We ran PBEsol+SOC on a zirconium-on-gallium substitution in cubic GaP (1 in 16) (remark: doubtful: the moment doesn't fit the electron count, so bands are partly filled on this k-mesh) and found that its net spin magnetisation per cell is 0.850 μB, its highest spin moment of any atom is 0.380 μB and its magnitude of the largest atomic orbital magnetic moment is 0.017 μB.
When an yttrium-on-calcium substitution (site 2 of 3) in rhombohedral Gd4Ca3O9 (R3, no. 146) (1 in 6) is calculated with r2SCAN meta-GGA (remark: doubtful), the net spin magnetisation per cell is 55.12 μB and the highest spin moment of any atom is 6.899 μB.
We ran DFT (PBEsol) on a phosphorus-on-oxygen substitution in cristobalite-type GeO2 (P41212, no. 92) (1 in 16) and found that its net spin magnetisation per cell is 1 μB and its highest spin moment of any atom is 0.467 μB.
When a gallium-on-germanium substitution in hexagonal Bi2Ge3O9 (P63/m, no. 176) (1 in 6) is calculated with r²SCANh (remark: doubtful), the net spin magnetisation per cell is 0.499 μB and the highest spin moment of any atom is 0.059 μB.